Computed values

Calculations on La2Pt4Ge3Bi (space group P-4m2, #115) with r2SCAN yield a quadrupole coupling size (Bi) of 336 MHz and a highest NQR line (Bi) of 56.0 MHz.
With r2SCAN, we obtain for BaCa2Cu2Ge2 (space group R-3m, #166) a quadrupole coupling size (Ca) of 2.16 MHz, a highest NQR line (Ca) of 0.464 MHz, a field gradient Vzz (Cu) of 8.48 ×10²¹ V/m², a field gradient's asymmetry (Cu) of 0.00, a quadrupole coupling size (Cu) of 45.1 MHz and a highest NQR line (Cu) of 22.6 MHz.
Calculations on Rb2BaPa2S7 (space group I4/mmm) with r2SCAN+rVV10 yield a quadrupole coupling size (Ba) of 1.32 MHz, a highest NQR line (Ba) of 0.659 MHz, a field gradient Vzz (Pa) of -9.02 ×10²¹ V/m² and a field gradient's asymmetry (Pa) of 0.00.
With r2SCAN, we obtain for CaZnIn2 (space group Cmcm) a quadrupole coupling size (Zn) of 3.93 MHz, a highest NQR line (Zn) of 1.14 MHz, a field gradient Vzz (In) of 6.43 ×10²¹ V/m², a field gradient's asymmetry (In) of 0.09, a quadrupole coupling size (In) of 120 MHz and a highest NQR line (In) of 20.0 MHz.
Calculations on C29H20CoN2O3P (space group C2, #5) with r2SCAN+rVV10 yield a quadrupole coupling size (Co) of 111 MHz, a highest NQR line (Co) of 23.9 MHz, a field gradient Vzz (P) of 0.22 ×10²¹ V/m² and a field gradient's asymmetry (P) of 0.23.
Calculations on AlBO3 (space group Pnma, #62) with r2SCAN yield a quadrupole coupling size (B) of 3.05 MHz and a highest NQR line (B) of 1.53 MHz.
With r2SCAN, we obtain for MoNiGe (space group Pnma) a quadrupole coupling size (Ni) of 4.99 MHz, a highest NQR line (Ni) of 2.67 MHz, a field gradient Vzz (Ge) of 2.11 ×10²¹ V/m², a field gradient's asymmetry (Ge) of 0.39, a quadrupole coupling size (Ge) of 10.0 MHz and a highest NQR line (Ge) of 1.65 MHz.
Calculations on AuBS2 (space group C2/c, #15) with r2SCAN+rVV10 yield a quadrupole coupling size (S) of 19.1 MHz and a highest NQR line (S) of 9.57 MHz.
Calculations on GdCoSi3 (space group I4mm, #107) with r2SCAN yield a quadrupole coupling size (Co) of 18.1 MHz and a highest NQR line (Co) of 3.87 MHz.
Calculations on BaSrHf2O6 (space group I-42m) with r2SCAN yield a quadrupole coupling size (Sr) of 30.3 MHz, a highest NQR line (Sr) of 5.04 MHz, a field gradient Vzz (Hf) of 0.022 ×10²¹ V/m², a field gradient's asymmetry (Hf) of 0.00, a quadrupole coupling size (Hf) of 1.78 MHz and a highest NQR line (Hf) of 0.382 MHz.
With r2SCAN+rVV10, we obtain for C9H8BrNO2 (space group P-1, #2) a quadrupole coupling size (Br) of 560 MHz and a highest NQR line (Br) of 281 MHz.
With r2SCAN, we obtain for Sc2ZrAlN (space group P4/mmm) a quadrupole coupling size (Zr) of 74.6 MHz, a highest NQR line (Zr) of 22.4 MHz, a field gradient Vzz (Al) of 0.27 ×10²¹ V/m², a field gradient's asymmetry (Al) of 0.00, a quadrupole coupling size (Al) of 0.943 MHz and a highest NQR line (Al) of 0.283 MHz.
With r2SCAN, we obtain for V2Co3B2 (space group Cmmm, #65) a quadrupole coupling size (B) of 0.042 MHz and a highest NQR line (B) of 0.021 MHz.
Calculations on La2Rh4InSn3 (space group P-4m2, #115) with r2SCAN yield a quadrupole coupling size (In) of 56.7 MHz and a highest NQR line (In) of 9.46 MHz.
Calculations on ZrNb2N (space group P4/nmm, #129) with r2SCAN yield a quadrupole coupling size (N) of 0.906 MHz and a highest NQR line (N) of 0.679 MHz.
With r2SCAN, we obtain for Zr2NiCu (space group Pm) a quadrupole coupling size (Cu) of 26.4 MHz and a highest NQR line (Cu) of 13.2 MHz.
Calculations on Y10RuGa3 (space group P63/mmc) with r2SCAN yield a quadrupole coupling size (Ga) of 16.7 MHz and a highest NQR line (Ga) of 9.20 MHz.
Calculations on MgMnP (space group P4/nmm, #129) with r2SCAN yield a quadrupole coupling size (Mn) of 20.5 MHz, a highest NQR line (Mn) of 6.06 MHz, a field gradient Vzz (P) of 1.73 ×10²¹ V/m² and a field gradient's asymmetry (P) of 0.58.
Calculations on CuGeO3 (space group R-3, #148) with r2SCAN yield a quadrupole coupling size (Ge) of 12.6 MHz and a highest NQR line (Ge) of 1.93 MHz.
With r2SCAN+U, we obtain for Ca2CoTe4O10Cl2 (space group P-1) a quadrupole coupling size (Co) of 91.5 MHz, a highest NQR line (Co) of 18.8 MHz, a field gradient Vzz (Cl) of 4.17 ×10²¹ V/m², a field gradient's asymmetry (Cl) of 0.65, a quadrupole coupling size (Cl) of 8.24 MHz and a highest NQR line (Cl) of 4.40 MHz.
With r2SCAN, we obtain for La4MgCo (space group F-43m, #216) a quadrupole coupling size (Co) of 50.1 MHz and a highest NQR line (Co) of 10.7 MHz.
Calculations on Ta2MoGa (space group P4/mmm) with r2SCAN yield a quadrupole coupling size (Mo) of 3.81 MHz, a highest NQR line (Mo) of 1.14 MHz, a field gradient Vzz (Ga) of -1.56 ×10²¹ V/m², a field gradient's asymmetry (Ga) of 0.00, a quadrupole coupling size (Ga) of 6.45 MHz and a highest NQR line (Ga) of 3.22 MHz.
Calculations on BaPd2Zn3 (space group Cmcm, #63) with r2SCAN yield a quadrupole coupling size (Pd) of 138 MHz and a highest NQR line (Pd) of 41.0 MHz.
With r2SCAN, we obtain for Ni2In2Ga (space group Immm, #71) a quadrupole coupling size (In) of 87.4 MHz, a highest NQR line (In) of 13.4 MHz, a field gradient Vzz (Ga) of 14.8 ×10²¹ V/m², a field gradient's asymmetry (Ga) of 0.74, a quadrupole coupling size (Ga) of 61.1 MHz and a highest NQR line (Ga) of 33.2 MHz.